* ScPdNi4 (F-43m, #216), neutral Sc vacancy (V_Sc), 24-atom simulation cell: DFT (r2SCAN) mean outward shift of the defect site's first shell of neighbours -0.021 Å, largest shift of a host atom 0.021 Å
* TiRuNiAl (F-43m, #216), neutral Ni vacancy (V_Ni), 32-atom simulation cell: DFT (r2SCAN) mean outward shift of the defect site's first shell of neighbours -0.086 Å, largest shift of a host atom 0.131 Å
* SrZrPd2 (P4/mmm, #123), neutral Zr vacancy (V_Zr), 32-atom simulation cell: DFT (r2SCAN) mean outward shift of the defect site's first shell of neighbours 0.177 Å, largest shift of a host atom 0.496 Å
* HfFe4Al (F-43m, #216), neutral Hf antisite on the Al site (Hf_Al), 24-atom simulation cell: DFT-PBEsol mean outward shift of the defect site's first shell of neighbours 0.028 Å, largest shift of a host atom 0.054 Å
* In7P3As3Sb (Imm2), neutral Sb-on-P antisite (site 2 of 3), 28-atom cell: DFT (r2SCAN) mean outward shift of the defect site's first shell of neighbours 0.179 Å, largest shift of a host atom 0.185 Å
* Au3Ag (Pmm2, #25), neutral Au antisite on the Ag site (Au_Ag), 32-atom simulation cell: DFT (r2SCAN) mean outward shift of the defect site's first shell of neighbours 0.004 Å, largest shift of a host atom 0.011 Å
* PbCd2Se3 (C2/c), neutral Se vacancy (site 2 of 2), 36-atom cell: DFT (r2SCAN) mean outward shift of the defect site's first shell of neighbours 0.041 Å, largest shift of a host atom 0.324 Å
* Hf2PtAl2 (P4/mbm), neutral Hf-on-Pt antisite, 40-atom cell: DFT (r2SCAN) mean outward shift of the defect site's first shell of neighbours 0.160 Å, largest shift of a host atom 0.332 Å
* AgCuFe2O4 (P-6m2, #187), neutral Ag antisite on the Fe site (Ag_Fe), 32-atom simulation cell: DFT (r2SCAN) mean outward shift of the defect site's first shell of neighbours 0.126 Å, largest shift of a host atom 0.140 Å
* Ni2AgCuAl6 (P3m1, #156), neutral Al vacancy (V_Al) (next to 1 Ag, 6 Al and 4 Ni), 40-atom simulation cell: DFT (r2SCAN) mean outward shift of the defect site's first shell of neighbours -0.053 Å, largest shift of a host atom 0.189 Å
* Sr3Pd3Si (P-1), neutral Si vacancy, 28-atom cell: DFT (r2SCAN) mean outward shift of the defect site's first shell of neighbours 0.183 Å, largest shift of a host atom 0.515 Å
* La2Ir2Pt2P3 (I-4m2), neutral La vacancy, 36-atom cell: DFT (r2SCAN) mean outward shift of the defect site's first shell of neighbours -0.032 Å, largest shift of a host atom 0.083 Å
* Zr2Ti3NbN6 (Pmm2, #25), neutral Ti antisite on the Zr site (Ti_Zr) (site 2 of 2), 48-atom simulation cell: DFT (r2SCAN) mean outward shift of the defect site's first shell of neighbours -0.055 Å, largest shift of a host atom 0.113 Å
* WPt14Pd (P4/mmm, #123), neutral W antisite on the Pt site (W_Pt) (site 2 of 5), 32-atom simulation cell: DFT (r2SCAN) mean outward shift of the defect site's first shell of neighbours -0.062 Å, largest shift of a host atom 0.071 Å
* Cd5Zn2STe6 (P1), neutral Cd vacancy (site 4 of 5), 28-atom cell: DFT (r2SCAN) mean outward shift of the defect site's first shell of neighbours -0.252 Å, largest shift of a host atom 0.316 Å
* Zr2TiSn2Se10 (P3m1, #156), neutral Ti antisite on the Zr site (Ti_Zr) (site 2 of 2), 45-atom simulation cell: r2SCAN+D3(BJ) mean outward shift of the defect site's first shell of neighbours -0.095 Å, largest shift of a host atom 0.100 Å
* YGaAl6N8 (P-42m), neutral Al vacancy (site 1 of 3), 32-atom cell: DFT (r2SCAN) (remark: doubtful: the cell, or its vacuum, may be too small for this result) mean outward shift of the defect site's first shell of neighbours 0.591 Å, largest shift of a host atom 0.999 Å
* C15 PuIr2, neutral Pu vacancy (V_Pu), 24-atom simulation cell: DFT-PBEsol mean outward shift of the defect site's first shell of neighbours -0.029 Å, largest shift of a host atom 0.225 Å
* GaAl2BAs4 (R3m, #160), neutral As antisite on the Al site (As_Al) (site 2 of 2), 32-atom simulation cell: DFT (r2SCAN) mean outward shift of the defect site's first shell of neighbours 0.130 Å, largest shift of a host atom 0.212 Å
* SnGe (P-6m2), neutral Ge vacancy (site 2 of 3), 36-atom cell: DFT (r2SCAN) (remark: doubtful: the cell may not be fully relaxed) mean outward shift of the defect site's first shell of neighbours -0.508 Å, largest shift of a host atom 1.169 Å
* SnGe9Si6 (R3m, #160), neutral Ge vacancy (V_Ge) (site 2 of 9), 48-atom simulation cell: DFT (r2SCAN) mean outward shift of the defect site's first shell of neighbours -0.612 Å, largest shift of a host atom 2.030 Å
* MgCd2Zn5O8 (Pm, #6), neutral Cd antisite on the Zn site (Cd_Zn) (site 5 of 5), 32-atom simulation cell: DFT (r2SCAN) mean outward shift of the defect site's first shell of neighbours 0.173 Å, largest shift of a host atom 0.300 Å
* Cd4SSe3 (Pm, #6), neutral Se vacancy (V_Se) (site 6 of 6), 32-atom simulation cell: hybrid DFT (HSE06) mean outward shift of the defect site's first shell of neighbours -0.252 Å, largest shift of a host atom 0.714 Å
* TiRh4Zn2Al (P4/mmm, #123), neutral Al antisite on the Rh site (Al_Rh), 32-atom simulation cell: DFT (r2SCAN) mean outward shift of the defect site's first shell of neighbours 0.067 Å, largest shift of a host atom 0.113 Å
* InGa6P2As5 (Cm, #8), neutral Ga vacancy (V_Ga) (site 1 of 6), 28-atom simulation cell: DFT (r2SCAN) mean outward shift of the defect site's first shell of neighbours -0.161 Å, largest shift of a host atom 0.228 Å
* Zr10FeSb5 (C2, #5), neutral Sb vacancy (V_Sb) (next to 2 Fe and 8 Zr), 32-atom simulation cell: DFT (r2SCAN) mean outward shift of the defect site's first shell of neighbours -0.093 Å, largest shift of a host atom 0.129 Å
* Pd12Au3Sb (P4/mmm), neutral Sb-on-Pd antisite (site 1 of 5), 32-atom cell: DFT (r2SCAN) mean outward shift of the defect site's first shell of neighbours -0.002 Å, largest shift of a host atom 0.026 Å
* Zr3GeSi (C2/m, #12), neutral Zr vacancy (V_Zr) (next to 4 Ge and 2 Si), 30-atom simulation cell: DFT (r2SCAN) mean outward shift of the defect site's first shell of neighbours -0.010 Å, largest shift of a host atom 0.063 Å
* MnPdNi4 (F-43m, #216), neutral Pd vacancy (V_Pd), 24-atom simulation cell: DFT-PBEsol mean outward shift of the defect site's first shell of neighbours -0.009 Å, largest shift of a host atom 0.025 Å
* VCo7 (Fm-3m, #225), neutral vanadium antisite on the Co site (next to 12 Co), 32-atom simulation cell: DFT (r2SCAN) (remark: doubtful) mean outward shift of the defect site's first shell of neighbours 0.021 Å, largest shift of a host atom 0.021 Å
* CuNi2TeO6 (R3, #146), neutral Ni antisite on the Te site (Ni_Te), 40-atom simulation cell: DFT (r2SCAN) (remark: doubtful) mean outward shift of the defect site's first shell of neighbours -0.008 Å, largest shift of a host atom 0.175 Å
* Sr2Ir2InSi (P4mm, #99), neutral Ir antisite on the In site (Ir_In), 24-atom simulation cell: DFT (r2SCAN) mean outward shift of the defect site's first shell of neighbours -0.102 Å, largest shift of a host atom 0.189 Å